Task: estimate the PET-OMat-S (machine-learned potential) result for CaIn$_{2}$Sb in P4/mmm, #123 (at 4.5 GPa).
Answer: average volume per atom 25.0 Å³ per atom